DFT (r2SCAN) predicts that a Zn atom (with a share of the trapped electrons; neighbours O at 1.96 and 2.01 Å; nearest metal Ga at 2.51 Å; 1.53 Å from the defect) at an O vacancy (charge 0; the missing O was bonded to 1 In, 2 Ga and 1 Zn; nearest metals Zn at 1.5 Å, Ga at 1.7 Å, Ga at 2.3 Å, In at 2.4 Å and Ga at 3.7 Å) in amorphous InGaZnO4 of low density (5.53 g/cm³) (remark: not checked against measurements; a learned potential made the glass; with the core hole its sign may differ) has a ΔEB(Zn 1s, initial state) with respect to the pristine-film Zn average of 0.88 eV and a Zn 1s binding energy shift in the initial-state approximation, relative to the same atom without the defect of 0.73 eV.